Calculated properties

crystal	space group	system	functional	remark	result
CsVI3(10-10) surface	No. 194	film thickness 13.8 Å	HSE12	not the ground state	electron affinity 1.38 eV
Sc4As3Se	No. 221	point defect O_i (q = 0), simulation box of 32 atoms	r2SCAN	-	largest shift of a host atom 0.346 Å
InGaAl3Sb5(0 1 0) surface	No. 44	film thickness 4.4 Å	HSE06	-	ionization potential 5.30 eV
Fe4Ir2GaGe	No. 115	point defect Pb_Ga, 1 in every 4 substituted	r2SCAN	doubtful	net spin moment of the cell 45.25 μB
Cs2Pd3S4(1 1 0) surface	No. 69	film thickness 10.8 Å	r2SCAN	doubtful: a missing or small moment may come from starting with too little spin, or none	work function 4.01 eV
Sr2Ir	-	(110)-oriented slab, thickness ≈ 8 Å	r2SCAN	-	work function 2.79 eV
Mo4S5Se2Te	Pm	-	LDA	doubtful	mean electron effective mass 0.63 electron masses
Y6Al2O(1 1 1) surface	No. 225	film thickness 21.8 Å	HSE06	-	calculated band gap 0.00 eV
titanium trialuminide (TiAl3)	No. 139	-	optB88-vdW	-	density of states within about 0.4 eV of the Fermi level 0.389 states/eV per atom
CaSb(10-10) surface	No. 194	film thickness 8.2 Å	MS-PBEl	doubtful: the cells may differ in a second way, such as a distortion that only some of them made, so their differences needn't come from the stated change	surface energy 0.42 J/m²
In2PSb	No. 38	-	MACE-MPA-0 (machine-learned potential)	doubtful	formation energy 0.03 eV per atom
Sc3Rh2In3	P-62m	Ru substituting for Rh, 1 in 6	HSE06	-	substitution energy 1.20 eV
MgTl2SiTe4	No. 121	-	PET-OMat-S (machine-learned potential)	-	elastic constant C44 7.82 GPa; Poisson's ratio (Hill average) 0.303; longitudinal speed of sound in a polycrystal 2.281 km/s; transverse speed of sound in a polycrystal 1.211 km/s; elastic Debye temperature 125.7 K
LaYBi	No. 139	point defect Sr_La, 1 in every 10 substituted	HSE06	-	density of states within about 0.4 eV of the Fermi level 0.753 states/eV per atom
Pd7GaAs2	No. 139	-	r2SCAN	-	density of states within about 0.4 eV of the Fermi level 0.363 states/eV per atom
CeIrSb(0 1 0) surface	No. 62	film thickness 6.8 Å	PBEsol	doubtful: the gap is so narrow that the bands may be crossed or inverted	calculated band gap 0.02 eV